- magnesium cadmium zinc telluride Mg2CdZn2Te5 [C2, No. 5]: DD-r²SCANH with spin-orbit coupling calculated electronic band gap 2.64 eV